Simulation summary

HSE06 predicts that Pt5Al6 (Immm) has a calculated bandgap energy of 0.00 eV.

r²SCAN+SOC predicts that Ba2Ga3Al4Ge (No. 115) has a formation enthalpy of -0.42 eV/atom.

rev-vdW-DF2 predicts that TaCr5 (No. 65) has an electronic density of states near the Fermi level (within about 0.2 eV) of 0.630 states/eV per atom.

r²SCAN+rVV10 gives Ga2P2SnO8 (No. 147) a me* of 1.21 m_e.

SevenNet-0 (machine-learned potential) gives La2NBi (No. 129) a formation enthalpy of -1.29 eV/atom.

PET-MAD-S 1.6+D3(BJ) (machine-learned potential) predicts that TeAsI (No. 156) has a lowest q = 0 optical phonon frequency ν_opt (minus sign if imaginary) of 68.37 cm^-1.

PBEsol gives Sr2Pd4As3Pb (No. 115) an electronic density of states near the Fermi level (within about 0.2 eV) of 0.560 states/eV per atom.

HSE06 predicts that Mg4Sb2S (No. 139) has a calculated bandgap energy of 0.51 eV.

r2SCAN gives PbTa7O9 (No. 123) a ρ of 12.45 g cm⁻³, a mean nearest-neighbor separation of 2.134 Å, an a-axis length of 4.181 Å, a cell length c of 12.35 Å and an average nearest-neighbor distance at the 12-coordinate Pb site of 2.884 Å.

PBEsol predicts that MgNi4Ga3 (No. 166) has an average volume per atom of 12.3 Å3/atom.

r2SCAN gives stillwellite-type calcium borophosphate a strong optical absorption onset E_onset at 10 μm⁻¹ of 7.929 eV, a reflectance at 589 nm of 6.447 %, a n at 589 nm of 1.681, an imaginary refractive index (589 nm) of 0.000, a n at 193 nm of 1.877 and an imaginary refractive index (193 nm) of 0.000.

TM predicts that Tl2CdGeS4 (No. 121) has a formation enthalpy of -0.53 eV/atom.

LDA predicts that MoPt3 (Pm-3m) (-1.5% biaxial strain in the (001) plane) has a calculated bandgap energy of 0.00 eV.

PET-OMat-S (machine-learned potential) predicts that ordered Mg0.2Cd0.4Hg0.4Te (No. 44) has a formation enthalpy of -0.42 eV/atom.

rMS-RPBEl predicts that LuScSi (No. 139) (-3% biaxial strain in the (001) plane) has an electronic density of states near the Fermi level (within about 0.2 eV) of 1.120 states/eV per atom, a total energy per atom referenced to zero strain of 25.46 meV per atom and a direction-averaged in-plane stress σip (positive for tension) of -5.694 GPa.

r²SCAN+D3(BJ) gives In3Ga2As3Sb2 (I-4m2) (-1.6% uniaxial strain along [100]) a calculated bandgap energy of 0.00 eV.

r2SCAN gives La4Ru4AlGa (C2) (-2.4% biaxial strain in the (100) plane) a d_max from Ru to its first coordination shell of 3.254 Å and a strain perpendicular to the (100) plane of 3.158 %.

OFR2 predicts that ε-nickel nitride has a calculated bandgap energy of 0.00 eV.

r2SCAN gives Pb4SrTe5 (No. 166) (-1.6% biaxial strain in the (0001) plane) an average volume per atom of 35.0 Å3/atom.

rVV10 gives PbH2S2 (No. 164) an average volume per atom of 21.2 Å3/atom.

TM gives CoWS2Se2 (P-3m1) an electronic density of states near the Fermi level (within about 0.2 eV) of 0.707 states/eV per atom.

PBEsol gives PtNi2CuRu4 (P4mm) a lowest q = 0 optical phonon frequency ν_opt (minus sign if imaginary) of 73.78 cm^-1.

PET-OMat-S+D3(BJ) (machine-learned potential) gives Sb2SSeTe (C2/m) (-3% biaxial strain in the (100) plane) a total energy per atom referenced to zero strain of 11.27 meV per atom and a direction-averaged in-plane stress σip (positive for tension) of -2.337 GPa.

PBEsol gives Hf2ZnAl (No. 47) an electronic density of states near the Fermi level (within about 0.2 eV) of 0.694 states/eV per atom and a mean carrier speed at the Fermi energy of 3.549 10⁵ m/s.